- CaRh2 (space group Fd-3m): r2SCAN meta-GGA real part of the relative permittivity at 633 nm -17, imaginary permittivity ε″ at 633 nm 18
- Ta4Nb4Au (space group I4/mmm): r2SCAN meta-GGA real part of the relative permittivity at 633 nm -6.8, imaginary permittivity ε″ at 633 nm 24
- ScAg5Zn2 (space group Amm2): r2SCAN meta-GGA real part of the relative permittivity at 633 nm -8.0, imaginary permittivity ε″ at 633 nm 14
- RhPtZn (space group Cm): r2SCAN meta-GGA real part of the relative permittivity at 633 nm -14, imaginary permittivity ε″ at 633 nm 22
- Ni9SiSb2 (space group P4/mmm): r2SCAN meta-GGA real part of the relative permittivity at 633 nm -12, imaginary permittivity ε″ at 633 nm 23
- Ta2Pd (space group Fmmm): r2SCAN meta-GGA real part of the relative permittivity at 633 nm -3.2, imaginary permittivity ε″ at 633 nm 27
- Mg2Ag2Au3 (space group C2/m): r2SCAN meta-GGA real part of the relative permittivity at 633 nm -16, imaginary permittivity ε″ at 633 nm 8.6
- Y2Pt3AuSn4 (space group P-4m2): r2SCAN meta-GGA real part of the relative permittivity at 633 nm 2.1, imaginary permittivity ε″ at 633 nm 17